crystal, symmetry, theory, bulk modulus B_0 [GPa]
AgBC4N4, No. 215, HSE06, 33
Sc4InSeS2, No. 10, PBEsol, 89